Calculated properties

L11 AgSbTe₂, neutral Ag self-interstitial, 28 atoms per supercell, pure elements as reference; PBEsol; E_form: 1.1 eV
tetragonal ordered CdS₀.₅Se₀.₅ [P4̄m2, #115], neutral Se antisite on the Cd site, 32 atoms per supercell, pure elements as reference; PBEsol; E_form: 2.7 eV
hexagonal ordered Pd₂Ge₀.₅Si₀.₅ [P6̄, #174], neutral vacant Ge site (9-fold site), 36 atoms per supercell, pure elements as reference; PBEsol; E_form: 2.4 eV
rhombohedral ordered Sc₀.₅In₀.₅N [R3̄m, #166], neutral In antisite on the Sc site, 28-atom supercell under +1.6% (0001) biaxial strain ({111} of the parent cubic lattice), pure-element chemical potentials; LDA (remark: doubtful: it includes the strain energy of another functional's geometry); E_form: 4.8 eV
monoclinic SiC [Cm, #8], neutral vacant C site (next to 3 C), Si-rich limit, 30-atom supercell; r2SCAN; E_form: 1.1 eV
orthorhombic Ti₂NbCo₈Al [Pmm2, #25], neutral Nb antisite on the Ti site (next to 12 Co, 2 Nb and 2 Ti), 24 atoms per supercell, pure elements as reference; PET-OMat-S (machine-learned potential); E_form: 0.5 eV
willemite-II Si₃N₄, neutral H interstitial, Si-rich limit, 28-atom supercell; MACE-MPA-0+D3(BJ) (machine-learned potential); E_form: 0.2 eV
trigonal ScInGa₂Se₆ [P3̄m1, #164], neutral Ga antisite on the Sc site, 40 atoms per supercell, pure elements as reference; MACE-MPA-0 (machine-learned potential); E_form: 1.5 eV
tetragonal Al₃As₂Sb [I4̄m2, #119], neutral Al antisite on the Sb site, 54 atoms per supercell, pure elements as reference; PBE+D3(BJ) (remark: doubtful: it includes the strain energy of another functional's geometry); E_form: 2.2 eV
trigonal Si₂Ge₅C [P3m1, #156], neutral vacant Ge site (site 2 of 5), 32 atoms per supercell, pure elements as reference; PET-MAD-S 1.6 (machine-learned potential); E_form: 2.1 eV
hexagonal Ti₅Ge₃ [P6₃/mcm, #193], neutral vacant Ti site (8-fold site), Ti-rich limit, 32-atom supercell; MS2 (remark: doubtful: it includes the strain energy of another functional's geometry); E_form: 2.4 eV
trigonal ordered Ge₀.₆₂₅Si₀.₃₇₅ [P3m1, #156], neutral vacant Ge site (site 1 of 5), Ge-rich limit, 32-atom supercell; PBEsol; E_form: 2.2 eV